First-principles data

r2SCAN with HSE06 band edges gives a substitutional Zr impurity at the Al site in Ga7AlAs8 (F-43m, cubic) (ordered phase of the alloy) (remark: spin-orbit coupling matters here, and is left out; less sure for a partly filled d or f shell; this method missed its lab check) a transition level above valence band (+1/0) of 1.12 eV and a transition level below conduction band (+1/0) of 0.36 eV.

DFT-r2SCAN gives In on Zn's site next to a vacancy of O in wurtzite ZnO (P63mc) (net spin 1 μB at charge +2 and 0 μB at charge +1) (remark: one charge is never the lowest (negative U); the pair isn't bound at some charges; one charge would lose its carrier to a band; this method missed its lab check) a transition level above valence band (+2/+1) of -0.27 eV and a transition level below conduction band (+2/+1) of 1.53 eV.